{"compound": "formation of Ni(TMEDA)Cl* and AlClI₂* from Ni(TMEDA)Cl₂* and AlI₂* over Al/Ni-terminated NiAl(110)", "system": "tmeda: tetramethylethylenediamine", "method": "harmonic transition-state theory on rev-vdW-DF2", "remark": "this method missed its lab check on barriers; further bonds break past the saddle", "log10 of the forward rate constant in site⁻¹ s⁻¹ at 200 °C and unit coverages": 12.5, "log10 of the forward rate constant in site⁻¹ s⁻¹ at 300 °C and unit coverages": 12.5, "log10 of the forward rate constant in site⁻¹ s⁻¹ at 400 °C and unit coverages": 12.6}
{"compound": "the reaction NH3* + O* → NH2* + OH* on Si-terminated hexagonal MoSi2(10-11)", "method": "harmonic transition-state theory on r2SCAN+rVV10//rev-vdW-DF2", "remark": "the same calculation in rev-vdW-DF2 missed its lab check on barriers; a lower minimum lies just before the saddle", "log10 of the forward rate constant in site⁻¹ s⁻¹ at 200 °C and unit coverages": 13.0, "log10 of the forward rate constant in site⁻¹ s⁻¹ at 300 °C and unit coverages": 13.1, "log10 of the forward rate constant in site⁻¹ s⁻¹ at 400 °C and unit coverages": 13.1}
{"compound": "dissociation of adsorbed Rh(CO) into adsorbed Rh and adsorbed CO on the Rh(111) surface at an initial oxygen coverage of 7.9 atoms/nm²", "system": "slab cell with a surface area of 1.01 nm²", "method": "harmonic transition-state theory on optB88-vdW//rev-vdW-DF2", "remark": "the same calculation in rev-vdW-DF2 missed its lab check on clean surfaces' barriers; the layer rearranges into a higher form than its reference, and a lower one may exist; the search may have missed a lower arrangement of the layer", "log10 of the forward rate coefficient in s⁻¹ at 200 °C": 4.8, "log10 of the forward rate coefficient in s⁻¹ at 300 °C": 6.2, "log10 of the forward rate coefficient in s⁻¹ at 400 °C": 7.2, "log₁₀(k_−1/s⁻¹), reverse step, per site with θ = 1 for each reacting adsorbate, T = 300 °C": 6.0}
{"compound": "the reaction Ru(Me-amd)2(CO)2* + O* → Ru(Me-amd)(CO)2* + CH3NC(CH3)(O)NCH3* on Ru(10-15)", "system": "Me-amd: N,N'-dimethylacetamidinate", "method": "harmonic transition-state theory on r2SCAN+rVV10//rev-vdW-DF2", "remark": "the same calculation in rev-vdW-DF2 missed its lab check on barriers; a much lower path may exist; only an estimate, as no saddle converged; further bonds break past the saddle", "log10 of the forward rate constant in site⁻¹ s⁻¹ at 200 °C and unit coverages": -14.7, "log10 of the forward rate constant in site⁻¹ s⁻¹ at 300 °C and unit coverages": -9.6, "log10 of the forward rate constant in site⁻¹ s⁻¹ at 400 °C and unit coverages": -6.0, "log₁₀(k_−1/s⁻¹), reverse step, per site with θ = 1 for each reacting adsorbate, T = 300 °C": -13.0}